{"formula": "InAuSe", "sg": "No. 67", "xc": "DFT (PBE)", "density of states within about 0.2 eV of the Fermi level [states/eV per atom]": 0.206}
{"formula": "AgGa", "sg": "No. 166", "xc": "DFT (PBE)", "density of states within about 0.2 eV of the Fermi level [states/eV per atom]": 0.355}